With HSE, we obtain for the (110) IrFe2 surface (No. 12) (d_slab = 10.5 Å) a work function of 4.21 eV.
Calculations on the (11-20) surface of In2GeSTe2 (P3m1) (8.3 Å film) with GGA-PBEsol yield a work function of 4.65 eV.
Calculations on the (110) Al2NiNb surface (No. 123) (d_slab = 8.0 Å) with HSE yield a work function of 4.46 eV.
Calculations on a thin (10-10)-oriented layer of PtCo (about 9 Å thick, with palladium in place of the outermost platinum) with HSE yield a work function of 4.91 eV.
With r²SCAN+D3(BJ), we obtain for the (110) surface of Pd7Al3 (C2/m) (3.9 Å film) a work function of 4.68 eV.
With TM, we obtain for the (10-10) Ag2PdBa surface (No. 166) (d_slab = 8.0 Å) (remark: doubtful: the cells may differ in a second way, such as a distortion that only some of them made, so their differences needn't come from the stated change) a work function of 3.58 eV.
With HSE, we obtain for the (100) CaSrSb surface (No. 139) (d_slab = 7.2 Å) (remark: doubtful) a work function of 2.87 eV.
Calculations on the (11-20) scandium polonide surface (No. 194) (d_slab = 4.0 Å) with HSE (remark: doubtful: this k-mesh is coarse for a metal) yield a work function of 3.75 eV.
With GGA-PBEsol, we obtain for a thin (100)-oriented layer of Ni3Sr2 (thickness t ≈ 8 Å) a work function of 2.84 eV.
With GGA-PBEsol, we obtain for the (111) Cu2P surface (No. 225) (d_slab = 15.6 Å) a work function of 4.91 eV.
With r²SCAN+SOC, we obtain for the (100) Au4Pd3Y surface (No. 71) (d_slab = 9.9 Å) a work function of 4.47 eV.
Calculations on a thin (101)-oriented layer of AlRh5 (~11 Å slab cut parallel to {331} of the cubic parent structure, with Cu occupying the outermost Rh sites) with HSEsol yield a work function of 4.57 eV.
With r²SCAN, we obtain for a thin (001)-oriented layer of Rh3Ti2 (about 8 Å thick, with cobalt in place of the outermost rhodium) (remark: doubtful) a work function of 4.46 eV.
With HSE06+D3(BJ), we obtain for a sheet of Cu2Te (Cmcm) (2 layers) a work function of 4.66 eV.
With MS-B86bl, we obtain for the (010) BiPd2 surface (No. 36) (d_slab = 18.2 Å) a work function of 4.20 eV.
With DFT-LDA, we obtain for the (110) Zn3Ni2Nb surface (No. 123) (d_slab = 8.1 Å) a work function of 4.47 eV.